Simulation summary

| crystal | symmetry | system | functional | remark | surface energy per unit area [J/m²] |
|---|---|---|---|---|---|
| (0 1 0) orthorhombic NiCoSi2 surface | Pmn21, No. 31 | 15.4 Å film | DFT-PBEsol | doubtful: it includes the strain energy of another functional's geometry | 2.95 |
| (1 1 0) orthorhombic SnPbS2 surface | Pmc21, No. 26 | 14.8 Å film | DFT-PBE | - | 0.20 |